When RbK2CdF5 (Immm) is calculated with r2SCAN, the average Bader volume of Rb is 27.8 Å³, the average Bader volume of K is 19.6 Å³, the average Bader volume of Cd is 13.5 Å³ and the average Bader volume of F is 17.0 Å³.
We ran r2SCAN on Hf$_{2}$WPd (No. 123) (remark: metallic, and in good metals electrons carry most of the heat) and found that its bulk-to-shear modulus ratio is 2.71, its speed of longitudinal sound waves is 4.14 km/s, its transverse acoustic velocity is 2.06 km/s, its mean sound speed is 2.31 km/s, its θ$_{D}$ is 262 K and its κ$_{L}$,min is 0.67 W/m-K.
We ran r2SCAN on HfPt$_{6}$Cu$_{5}$ (No. 65) and found that its CIELAB lightness L* is 78, its a* value is 2, its b* value is 0.00 and its chroma in the CIE L*a*b* colour space is 2.
When epsilon-Ag3Sn (Pmmn) is calculated with r2SCAN, the real part of the dielectric function at 633 nm is -5.6 and the ε″(633 nm) is 25.
When NiCr$_{5}$O$_{9}$ (No. 147) is calculated with r2SCAN+U, the magnetic moment per atom is 0.00 μB/atom.
When Sc3Pd4P4 (Immm) is calculated with r2SCAN, the real part of the dielectric function at 633 nm is 9.0 and the ε″(633 nm) is 18.
We ran r2SCAN on Bi$_{2}$RuO$_{6}$ (No. 136) and found that its density ρ is 8.20 g/cm^3.
When PbAc$_{3}$Ga$_{5}$O$_{14}$ (No. 150) is calculated with HSE06, the calculated minimum direct band gap is 4.10 eV, the calculated band gap including spin-orbit coupling is 4.01 eV and the calculated minimum vertical band gap in the presence of SOC is 4.04 eV.
When Ba$_{5}$PuS$_{6}$ (No. 12) is calculated with HSE06, the calculated electronic band gap is 0.00 eV.
We ran r2SCAN on VNi6Cu2 (P-62m) and found that its g(E$_{F}$) is 0.65 per eV per atom.
We ran r2SCAN+rVV10 on neptunium pentachloride (No. 87) and found that its hole mass parallel to the c-axis is 24 m_0.
When NiPdTaTe$_{3}$ (No. 11) is calculated with r2SCAN+rVV10, the imaginary dielectric function ε$_{2}$ (interband only) at 0.5 eV is 27, the imaginary dielectric function ε$_{2}$ (interband only) at 0.75 eV is 15, the imaginary dielectric function ε$_{2}$ (interband only) at 1 eV is 12, the imaginary dielectric function ε$_{2}$ (interband only) at 1.25 eV is 11, the imaginary dielectric function ε$_{2}$ (interband only) at 1.5 eV is 9.4 and the imaginary dielectric function ε$_{2}$ (interband only) at 2 eV is 12.